According to DFT-r2SCAN, a (0001)-oriented surface of Pd2SeTe3 [P-3m1] has a work function of 4.80 eV.